DFT results

EuCu$_4$P$_2$ in P4$_2$/mnm was studied in PBE+U, where its lattice constant a equals 7.408 Å and its lattice constant c equals 3.850 Å.
Within DFT (PBEsol), La$_2$AlNiO$_6$ in P4/mmm ((001) in-plane biaxial strain of -1%) is found to have a volume of 10.7 Å³/atom.